GaAlAs2 [P21/m]
functional: PBEsol
bulk elastic modulus: 65 GPa

CsBaN3O6 [R3]
functional: PBEsol
bulk elastic modulus: 16 GPa

NaMg4Sb3 [R-3m]
functional: PET-MAD-S 1.6+D3(BJ) (machine-learned potential)
bulk elastic modulus: 32 GPa

CaNiSi2 [R3m]
functional: PBEsol
bulk elastic modulus: 89 GPa

Mo3Rh2Cu3 [Amm2]
functional: PBEsol
bulk elastic modulus: 231 GPa

MnRu4Ga3 [R-3m]
functional: PBEsol
remark: not the ground state
bulk elastic modulus: 237 GPa

KGaO2 [P63/mmc]
functional: PBEsol
bulk elastic modulus: 118 GPa

PbSi6C2Ge5 [R3m]
functional: MACE-MPA-0 (machine-learned potential)
bulk elastic modulus: 77 GPa

Zn2Cd2SSeTe2 [Fmm2]
functional: Stillinger-Weber (force field)
bulk elastic modulus: 59 GPa

BaSrMg2 [P4/mmm]
functional: r2SCAN
bulk elastic modulus: 18 GPa

ZrZnCuIn [F-43m]
functional: HSE06
bulk elastic modulus: 107 GPa

TiZrV2Si2 [I4mm]
functional: PBEsol
bulk elastic modulus: 166 GPa

FrCsAt2 [P4/mmm]
functional: PBEsol
bulk elastic modulus: 12 GPa

Cd2PbHgSTe3 [Pm]
functional: PBEsol
bulk elastic modulus: 40 GPa

ZnAu3 [Pm-3m]
functional: PET-OMAD-S (machine-learned potential)
bulk elastic modulus: 151 GPa

Cu2InBTeSe3 [P1]
functional: PET-MAD-S 1.6 (machine-learned potential)
bulk elastic modulus: 65 GPa

KAcSeTe [R3m]
functional: PBEsol
bulk elastic modulus: 28 GPa

Sc2Ge2S7 [C2/m]
functional: MACE-MPA-0 (machine-learned potential)
bulk elastic modulus: 55 GPa

KLi2P [Fm-3m]
functional: PBEsol
bulk elastic modulus: 34 GPa

CaAl2ZrO6 [R3]
functional: MACE-MPA-0+D3(BJ) (machine-learned potential)
bulk elastic modulus: 155 GPa

InGa3P3Sb [R3m]
functional: PBEsol
bulk elastic modulus: 68 GPa

ScIn2AlN4 [R-3m]
functional: PET-MAD-S 1.6 (machine-learned potential)
bulk elastic modulus: 214 GPa

RuGe2 [I4/mcm]
functional: SevenNet-l3i5 (machine-learned potential)
bulk elastic modulus: 169 GPa

Cs2LaBiSe4 [P2/m]
functional: PBEsol
bulk elastic modulus: 35 GPa